Relaxed structures from a DFT study of the etch step (*Si)2(*SiH)SiF + HF(g) + H2O(g) → (*Si)2SiF2 + *SiH2 + H2O(g) (HF breaking the Si-Si dimer bond, with H2O as the proton's relay; doped with As; As in place of a subsurface Si, two bonds from the site) on Si(100)-(2×1), with one H on each dimer atom

They can include metastable forms, forms that only their symmetry keeps from distorting, and reference structures, such as a clean host or a free molecule. Many lattices were held, and may come from another functional. Learned potentials proposed many of the starting structures, and made any amorphous part.

A slab (1 As, 2 F, 26 H, 1 O and 55 Si atoms, net moment 1 μB), relaxed in r2SCAN+rVV10 with the first 32 atoms held:
85
Lattice="10.8715 0 0 0 10.8715 0 0 0 25" pbc="T T F"
H 0.806 0.806 6.005
H 6.239 0.804 6
H 1.912 1.912 6.005
H 7.35 1.914 6
H 3.524 3.524 6.005
H 8.957 3.522 6
H 4.63 4.63 6.005
H 10.068 4.632 6
H 0.804 6.239 6
H 6.242 6.242 6.005
H 7.348 7.348 6.005
H 1.914 7.35 6
H 3.522 8.957 6
H 8.959 8.959 6.005
H 4.632 10.068 6
H 10.066 10.066 6.005
Si 0 0 6.928
Si 5.436 0 6.928
Si 2.718 2.718 6.928
Si 8.154 2.718 6.928
Si 0 5.436 6.928
Si 5.436 5.436 6.928
Si 2.718 8.154 6.928
Si 8.154 8.154 6.928
Si 4.077 1.359 8.287
Si 9.513 1.359 8.287
Si 1.359 4.077 8.287
Si 6.795 4.077 8.287
Si 4.077 6.795 8.287
Si 9.513 6.795 8.287
Si 1.359 9.513 8.287
Si 6.795 9.513 8.287
Si 8.133 0.019 9.637
Si 5.472 2.686 9.639
Si 10.854 2.738 9.638
Si 8.182 5.402 9.637
Si 2.687 5.472 9.638
Si 0.022 8.132 9.639
Si 5.4 8.184 9.637
Si 2.739 10.85 9.64
Si 1.353 1.352 10.905
Si 4.027 4.029 10.873
Si 6.841 6.844 10.874
Si 9.517 9.517 10.901
Si 6.795 1.347 11.07
Si 9.518 4.074 11.064
Si 1.361 6.802 11.072
Si 4.072 9.512 11.072
Si 2.712 2.697 12.23
As 5.417 5.444 12.193
Si 8.17 8.169 12.225
Si 0.002 10.865 12.215
Si 8.165 2.707 12.442
Si 0.001 5.44 12.455
Si 2.709 8.165 12.469
Si 5.434 10.859 12.467
Si 9.589 1.279 13.697
Si 3.992 1.406 13.704
Si 1.416 3.994 13.689
Si 6.749 4.126 13.697
Si 9.449 6.874 13.695
Si 6.874 9.434 13.705
Si 1.282 9.599 13.719
Si 4.124 6.758 13.759
Si 2.198 0.511 14.934
Si 0.5 2.208 14.911
Si 4.945 3.193 14.874
Si 3.242 4.872 14.85
Si 7.661 5.94 14.882
Si 5.973 7.638 14.917
Si 10.355 8.675 14.904
Si 8.655 10.371 14.912
F 2.89 8.26 15.909
H 2.57 0.169 16.335
H 0.117 2.607 16.298
H 5.337 2.877 16.28
H 8.019 5.512 16.268
H 5.614 7.977 16.321
H 10.702 8.296 16.31
H 8.278 10.746 16.308
F 2.85 5.216 16.406
H 2.506 7.926 16.744
H 2.062 6.333 17.701
H 0.948 7.374 17.937
O 1.905 7.254 17.962
